First-principles data

compound & symmetry & theory & remark & result \\
\hline
ScK$_3$Br$_6$ & C2/m & r²SCAN & doubtful: two programs disagree under PBEsol & theoretical bandgap energy 3.74 eV \\
MgSc2SnN4 & I-42m & r²SCAN & - & lowest zone-center optical phonon frequency (negative if imaginary) 193.3 cm^-1; average high-frequency dielectric constant 5.675; n$_∞$ (orientational average) 2.382; Δn (n$_e$ − n$_o$) 0.015 \\